{"formula": "CsO8Rb2Ta", "sg": "I-42m, tetragonal", "xc": "LDA", "bulk modulus B0 [GPa]": 42}
{"formula": "C15 NbCr2", "sg": "Fd-3m", "case": "W substituting for Nb, 1 in 8", "xc": "RPBE", "remark": "doubtful", "DOS near EF (about ±0.4 eV) [states/eV per atom]": 1.054}
{"formula": "MgTe2Zn", "sg": "R3m, rhombohedral", "xc": "PBEsol", "V/N [Å3/atom]": 30}
{"formula": "Se4SnTi", "sg": "P-3m1, trigonal", "xc": "LDA", "DOS near EF (about ±0.4 eV) [states/eV per atom]": 0.284}
{"formula": "MoRuN2", "sg": "P63/mmc", "case": "(11-20) surface, 5.8 Å film", "xc": "PW91", "vacuum work function [eV]": 4.3}
{"formula": "Al6O", "sg": "R-3m, rhombohedral", "xc": "MACE-MPA-0 (machine-learned potential)", "V/N [Å3/atom]": 22}
{"formula": "C5SiTa6", "case": "(100) slab, about 10 Å thick ({110} on the underlying cubic axes), with Mo for the outermost Ta", "xc": "r2SCAN", "DOS near EF (about ±0.2 eV) [states/eV per atom]": 0.323}
{"formula": "IrLaSi3", "sg": "I4mm, tetragonal", "xc": "r2SCAN", "DOS near EF (about ±0.4 eV) [states/eV per atom]": 0.284}
{"formula": "BaBi2Mg2", "sg": "P-3m1, trigonal", "case": "La at the Ba position (La_Ba), 1 in 6", "xc": "r2SCAN", "remark": "doubtful: it includes the strain energy of another functional's geometry", "substitutional energy [eV]": 1.0}
{"formula": "Ge7Si", "sg": "P3m1, trigonal", "case": "Sb at the Ge position (Sb_Ge) (site 5 of 7), 1 in 28", "xc": "PBEsol", "unit-cell parameter a [Å]": 4.031, "unit-cell edge length c [Å]": 13.11, "mean dopant–neighbour distance over the 4 closest atoms [Å]": 2.632, "relative change in mean atomic volume [%]": 2.282}
{"formula": "H4HfZr", "sg": "C2/m, monoclinic", "case": "neutral interstitial N atom (N_i), 24-atom cell", "xc": "PBE", "largest atomic shift in the host crystal [Å]": 0.189}
{"formula": "AlRu", "case": "(110) slab, about 11 Å thick, with Ti for the outermost Al", "xc": "PBEsol", "vacuum work function [eV]": 4.8}
{"formula": "monoclinic ZrO2", "sg": "P21/c", "case": "(001) surface, 7.8 Å film", "xc": "MACE-MPA-0+D3(BJ) (machine-learned potential)", "surface energy γ [J m-2]": 1.4, "lab value": "ZrO2 (monoclinic, P21/c): mean surface energy 1.9 J/m² (surface enthalpy, derived from calorimetric data)"}
{"formula": "BiTe2Tl(11-20) slab", "sg": "R-3m, rhombohedral", "case": "9.0 Å film", "xc": "HSE06@PBE", "computed direct band gap [eV]": 1.324}
{"formula": "β-AlGaO3", "sg": "C2/m, monoclinic", "xc": "PBE", "separation of the closest pair of atoms [Å]": 1.776}
{"formula": "Zr4CdSnC2", "sg": "P-6m2", "case": "Bi substituting for Sn, 1 in 4", "xc": "LDA", "substitutional energy [eV]": 0.5}
{"formula": "Mg3STe2(11-20) slab", "sg": "P3m1, trigonal", "case": "6.5 Å film", "xc": "HSE06@PBE", "computed band gap [eV]": 3.2}
{"formula": "As2Ni(3 1 1) slab", "sg": "Fm-3m, cubic", "case": "8.8 Å film", "xc": "RPBE", "DOS near EF (about ±0.2 eV) [states/eV per atom]": 0.520}
{"formula": "Cs2NiO2", "sg": "I4/mmm", "xc": "PBEsol", "largest local spin magnetic moment μ_spin [Bohr magnetons]": 1.181}
{"formula": "HfMo4Zr", "sg": "F-43m, cubic", "case": "Cr at the Mo position (Cr_Mo), 6.25% Cr", "xc": "PBE", "DOS near EF (about ±0.4 eV) [states/eV per atom]": 0.634}
{"formula": "AgAlSb2Se5", "sg": "P3m1, trigonal", "xc": "rev-vdW-DF2", "computed band gap [eV]": 0.0}
{"formula": "Mo2Nb2W", "sg": "Fmm2, orthorhombic", "xc": "MACE-MPA-0 (machine-learned potential)", "modulus of rigidity (Hill average) [GPa]": 85.47, "Young's modulus (Voigt–Reuss–Hill average) [GPa]": 232.2, "Poisson's ratio νH in the Hill approximation": 0.358, "longitudinal sound speed in the polycrystalline material [km s⁻¹]": 5.893, "transverse elastic wave velocity in the polycrystal [km s⁻¹]": 2.768, "elastic-constant Debye temperature TD [K]": 362.8}
{"formula": "Co3Se4", "sg": "C2/m, monoclinic", "xc": "HSE06", "largest local spin magnetic moment μ_spin [Bohr magnetons]": 1.149}
{"formula": "cubic FeSbV(1 1 0) slab", "case": "6.1 Å film", "xc": "MACE-MPA-0 (machine-learned potential)", "surface energy γ [J m-2]": 1.3}